Ni3MoO6 in C2/m
functional: r²SCAN+U
net moment: 0.20 μB per atom

MgAlSb (magnesium aluminum antimonide) in #63
functional: r²SCAN+rVV10
density: 3.47 g/cm³
energy above competing phases: 195 meV/atom
cohesive energy: 2.92 eV/atom
states at Fermi level: 0.06 per eV per atom

Ta2Ni4Ir3Se (tantalum nickel iridium selenide) in #65
functional: r²SCAN+rVV10
energy of formation: -0.14 eV per atom

BaAgAs in P63/mmc
functional: HSEsol
theoretical band gap: 0.67 eV

BiPa2S6 (bismuth protactinium sulfide) in #12, (201) facet
functional: r²SCAN+rVV10
surface energy: 0.29 J/m²

RhZrTe4 (rhodium zirconium telluride) in #31
functional: r²SCAN+rVV10
energy of formation: -0.74 eV per atom

NiCuAg3 in P-3
functional: r2SCAN meta-GGA
density: 10.02 g/cm³
energy above competing phases: 21 meV/atom
cohesive energy: 3.41 eV/atom
states at Fermi level: 0.42 per eV per atom

Cu2AlCrO4 (copper aluminum chromium oxide) in #164
functional: r²SCAN+U
largest atomic moment: 2.40 μB
magnetisation: 0.00 T
lead of parallel spins over the best other order: -33 meV per magnetic atom